Calculations on an O vacancy–F complex near the amorphous Al2O3/bixbyite In2O3(001) interface (0.1 angstroms inside the Al2O3 (amorphous) from interface 1) with HSE06 (remark: one site in one model; a nearby site is lower; a lower state of another sort isn't counted; a lower structure may be missing; not checked against measurements) yield a passivation energy E_pass relative to F2 molecules at E_F = E_VBM + E_g/2 of bixbyite In2O3 (< 0 if exothermic) of -3.19 eV and a passivation reaction energy (negative if exothermic) from HF, releasing 1/2 H2 (Fermi level at mid-gap of bixbyite In2O3) of -0.29 eV.

With r2SCAN, we obtain for a Si dangling bond (backed by two N and one O) with added F near the interface of Si4O5N2 on Si(001) (1.9 Å into the amorphous Si4O5N2 from interface 1) (remark: one site in one model; the site was built around H, so may be tight; a lower structure may be missing; not checked against measurements) a passivation energy relative to F2 molecules (negative if exothermic) with the Fermi level at Si midgap of -5.67 eV and a reaction energy ΔE of defect + HF → passivated defect + 1/2 H2 (Fermi level at Si midgap, negative when exothermic) of -2.85 eV.

With HISS, we obtain for near-interfacial V_O defect containing 2 added F atoms, a-HfO2 on a-InGa3Zn2O8 (2.5 angstroms inside the InGa3Zn2O8 (amorphous) from interface 1) (remark: one site in one model; includes a wider rearrangement of the stack; a lower structure may be missing; not checked against measurements) an energy change on passivation, atoms exchanged with F2 molecules, Fermi level at midgap of amorphous InGa3Zn2O8 (negative if exothermic) of -4.71 eV and a reaction energy of defect + 2 HF → passivated defect + H2 (negative if exothermic), Fermi level at mid-gap of amorphous InGa3Zn2O8 of 1.37 eV.

Calculations on near-interfacial V_O defect containing 2 added F atoms, a-Al2O3 on a-InGaZnO4 (2.5 angstroms inside the InGaZnO4 (amorphous) from interface 2) with HISS (remark: one site in one model; a nearby site is lower; a lower state of another sort isn't counted; a lower structure may be missing; not checked against measurements) yield an energy change on passivation, atoms exchanged with F2 molecules, Fermi level at midgap of amorphous InGaZnO4 (negative if exothermic) of -5.54 eV and a reaction energy of defect + 2 HF → passivated defect + H2 (negative if exothermic), Fermi level at mid-gap of amorphous InGaZnO4 of 0.54 eV.

Calculations on an extra F atom at the dangling bond of a Si atom bound to three C atoms near the interface in model 2 of SiO2 on the (0001) and (000-1) faces of 4H-SiC (0.8 Å into the 4H-SiC from its (0001) silicon-face interface with SiO2 (interface 1)) with r2SCAN (remark: one site in one model; the site was built around H, so may be tight; a lower structure may be missing; not checked against measurements) yield a reaction energy of defect passivation against molecular F2, with the Fermi level half the band gap above the 4H-SiC valence band edge (positive if endothermic, negative if exothermic) of -5.36 eV and a passivation reaction energy (negative if exothermic) from HF, releasing 1/2 H2 (Fermi level at mid-gap of 4H-SiC) of -2.55 eV.

Calculations on a regular Si-Si bond with added 2 F near the interface of SiO2 on Si(001) (0.2 angstroms inside the SiO2 (amorphous) from interface 2) with HISS (remark: one site in one model; not checked against measurements) yield a passivation energy relative to F2 molecules (negative if exothermic) with the Fermi level at Si midgap of -7.70 eV and a passivation reaction energy (negative if exothermic) from 2 HF, releasing H2 (Fermi level at mid-gap of Si) of -1.62 eV.

Calculations on near-interfacial V_O defect containing 2 added F atoms, a-HfO2 on a-In3GaZn2O8 (0.0 angstroms inside the HfO2 (amorphous) from interface 2) with r2SCAN (remark: one site in one model; includes a wider rearrangement of the stack; a lower structure may be missing; not checked against measurements) yield an energy change on passivation, atoms exchanged with F2 molecules, Fermi level at midgap of amorphous In3GaZn2O8 (negative if exothermic) of -5.83 eV and a reaction energy of defect + 2 HF → passivated defect + H2 (negative if exothermic), Fermi level at mid-gap of amorphous In3GaZn2O8 of -0.19 eV.

With HISS, we obtain for near-interfacial V_O defect containing 2 added F atoms, a-SiO2 on a-InGaZnO4 (3.1 angstroms inside the InGaZnO4 (amorphous) from interface 2) (remark: one site in one model; a lower structure may be missing; not checked against measurements) an energy change on passivation, atoms exchanged with F2 molecules, Fermi level at midgap of amorphous InGaZnO4 (negative if exothermic) of -5.83 eV and a reaction energy of defect + 2 HF → passivated defect + H2 (negative if exothermic), Fermi level at mid-gap of amorphous InGaZnO4 of 0.25 eV.

With HSE06, we obtain for F-decorated O vacancy near the interface of amorphous Al2O3 on amorphous In3GaZn2O8 (0.4 angstroms inside the Al2O3 (amorphous) from interface 2) (remark: one site in one model; a nearby site is lower; a lower state of another sort isn't counted; includes a wider rearrangement of the stack; a lower structure may be missing; not checked against measurements) an energy change on passivation, atoms exchanged with F2 molecules, Fermi level at midgap of amorphous In3GaZn2O8 (negative if exothermic) of -3.32 eV and an energy change on passivation from HF, evolving 1/2 H2, with the Fermi level at midgap of amorphous In3GaZn2O8 (exothermic < 0) of -0.42 eV.

With HISS, we obtain for F-decorated O vacancy near the interface of amorphous Al2O3 on amorphous InGaZn4O7 (1.0 angstroms inside the InGaZn4O7 (amorphous) from interface 1) (remark: one site in one model; a lower structure may be missing; not checked against measurements) an energy change on passivation, atoms exchanged with F2 molecules, Fermi level at midgap of amorphous InGaZn4O7 (negative if exothermic) of -3.73 eV and an energy change on passivation from HF, evolving 1/2 H2, with the Fermi level at midgap of amorphous InGaZn4O7 (exothermic < 0) of -0.69 eV.

With r2SCAN, we obtain for near-interfacial V_O defect containing 2 added F atoms, a-HfO2 on a-InGaZn4O7 (1.0 angstroms inside the HfO2 (amorphous) from interface 1) (remark: one site in one model; the defect moves or rebonds away from this site; a lower structure may be missing; not checked against measurements) an energy change on passivation, atoms exchanged with F2 molecules, Fermi level at midgap of amorphous InGaZn4O7 (negative if exothermic) of -5.14 eV and a reaction energy of defect + 2 HF → passivated defect + H2 (negative if exothermic), Fermi level at mid-gap of amorphous InGaZn4O7 of 0.50 eV.

With r2SCAN, we obtain for an N vacancy with added F near the interface of SiO2 on the polar faces of GaN (1.3 Å deep in GaN, interface 1, Ga-face (0001) GaN/SiO2) (remark: one site in one model; the defect moves or rebonds away from this site; includes a wider rearrangement of the stack; its rebonding leaves an atom further out short of a bond; its depth differs with its charge; not checked against measurements) a passivation reaction energy relative to F2 molecules, with the Fermi level at GaN midgap (negative if exothermic) of -3.53 eV and a passivation reaction energy (negative if exothermic) from HF, releasing 1/2 H2 (Fermi level at mid-gap of GaN) of -0.71 eV.

With HSE06, we obtain for near-interfacial V_O defect containing 2 added F atoms, a-HfO2 on a-SiO2 (0.3 angstroms inside the HfO2 (amorphous) from interface 1) (remark: one site in one model; a lower structure may be missing; not checked against measurements) an energy change on passivation, atoms exchanged with F2 molecules, Fermi level at midgap of amorphous HfO2 (negative if exothermic) of -8.31 eV and a reaction energy of defect + 2 HF → passivated defect + H2 (negative if exothermic), Fermi level at mid-gap of amorphous HfO2 of -2.50 eV.

With HSE06, we obtain for a Ga dangling bond (backed by three N) with added F near the interface of SiO2 on the polar faces of Al0.25Ga0.75N (in Al0.25Ga0.75N, 0.5 Å from the metal-polar Al0.25Ga0.75N(0001)/SiO2 interface (no. 1)) (remark: one site in one model; the site was built around H, so may be tight; a lower structure may be missing; the passivant doesn't stay bonded at the defect; the defect moves or rebonds away from this site; not checked against measurements) a passivation reaction energy relative to F2 molecules, with the Fermi level at Al0.25Ga0.75N midgap (negative if exothermic) of -4.17 eV and a passivation reaction energy (negative if exothermic) from HF, releasing 1/2 H2 (Fermi level at mid-gap of Al0.25Ga0.75N) of -1.26 eV.

Calculations on an As dangling bond (backed by one As, one Ga and one In) with added F near the interface of Al2O3 on As-terminated In0.5Ga0.5As(001) (0.9 Å into the In0.5Ga0.5As from interface 1, the upper As-terminated (001) face of In0.5Ga0.5As against Al2O3) with HSE06 (remark: one site in one model; the site was built around H, so may be tight; a lower structure may be missing; the passivant doesn't stay bonded at the defect; the defect moves or rebonds away from this site; not checked against measurements) yield a passivation reaction energy relative to F2 molecules, with the Fermi level at In0.5Ga0.5As midgap (negative if exothermic) of -4.33 eV and a passivation reaction energy (negative if exothermic) from HF, releasing 1/2 H2 (Fermi level at mid-gap of In0.5Ga0.5As) of -1.43 eV.

Calculations on an O vacancy with added F near the interface of Al2O3 on Al0.25Ga0.75N(0001) (0.8 Å into the amorphous Al2O3 from interface 1, the Ga face, (0001), of Al0.25Ga0.75N against Al2O3) with HSE06 (remark: one site in one model; a nearby site is lower; a lower state of another sort isn't counted; a lower structure may be missing; not checked against measurements) yield a passivation reaction energy relative to F2 molecules, with the Fermi level at Al0.25Ga0.75N midgap (negative if exothermic) of -5.07 eV and a passivation reaction energy (negative if exothermic) from HF, releasing 1/2 H2 (Fermi level at mid-gap of Al0.25Ga0.75N) of -2.17 eV.

Calculations on a Ge DB (back bonds: 2 Ge, 1 O) + F near the Al2O3/Ge(001) interface (0.2 Å inside the Ge from interface 2, where its bottom (001) surface meets Al2O3) with HSE06 (remark: one site in one model; the site was built around H, so may be tight; a lower structure may be missing; not checked against measurements) yield a passivation energy relative to F2 molecules (negative if exothermic) with the Fermi level at Ge midgap of -3.16 eV and a reaction energy ΔE of defect + HF → passivated defect + 1/2 H2 (Fermi level at Ge midgap, negative when exothermic) of -0.25 eV.

Calculations on F-decorated O vacancy near the interface of amorphous HfO2 on amorphous In2O3 (2.0 angstroms inside the HfO2 (amorphous) from interface 1) with r2SCAN (remark: one site in one model; a lower structure may be missing; not checked against measurements) yield an energy change on passivation, atoms exchanged with F2 molecules, Fermi level at midgap of amorphous In2O3 (negative if exothermic) of -3.54 eV and an energy change on passivation from HF, evolving 1/2 H2, with the Fermi level at midgap of amorphous In2O3 (exothermic < 0) of -0.72 eV.

Calculations on a Si DB (back bonds: 2 Si, 1 O) + F near the HfO2/Si(001) interface (distance from interface 1 0.5 Å, within Si, upper (001) face adjoining HfO2) with HISS (remark: one site in one model; the site was built around H, so may be tight; a lower structure may be missing; not checked against measurements) yield a passivation energy relative to F2 molecules (negative if exothermic) with the Fermi level at Si midgap of -5.57 eV and a reaction energy ΔE of defect + HF → passivated defect + 1/2 H2 (Fermi level at Si midgap, negative when exothermic) of -2.53 eV.

With r2SCAN, we obtain for the oxygen vacancy with added fluorine near the interface between Al2O3 and (001) silicon (0.2 Å into the amorphous Al2O3 from interface 1, the upper (001) face of Si against Al2O3) (remark: one site in one model; not checked against measurements) a passivation energy relative to F2 molecules (negative if exothermic) with the Fermi level at Si midgap of -3.59 eV and a reaction energy ΔE of defect + HF → passivated defect + 1/2 H2 (Fermi level at Si midgap, negative when exothermic) of -0.77 eV.

Calculations on a Si dangling bond (backed by two Si and one O) with added F near the interface of HfO2/SiO2 on Si(001) (model 2) (0.6 Å inside the Si from interface 4, where its bottom (001) surface meets SiO2) with HISS (remark: one site in one model; the site was built around H, so may be tight; a lower structure may be missing; not checked against measurements) yield a passivation energy relative to F2 molecules (negative if exothermic) with the Fermi level at Si midgap of -5.66 eV and a reaction energy ΔE of defect + HF → passivated defect + 1/2 H2 (Fermi level at Si midgap, negative when exothermic) of -2.62 eV.

With r2SCAN, we obtain for an N vacancy with added 2 F near the interface of Al2O3 on GaN(0001) (1.5 Å deep in GaN, interface 1, Ga-face (0001) GaN/Al2O3) (remark: one site in one model; the defect moves or rebonds away from this site; includes a wider rearrangement of the stack; not checked against measurements) a passivation reaction energy relative to F2 molecules, with the Fermi level at GaN midgap (negative if exothermic) of -7.14 eV and a passivation reaction energy (negative if exothermic) from 2 HF, releasing H2 (Fermi level at mid-gap of GaN) of -1.50 eV.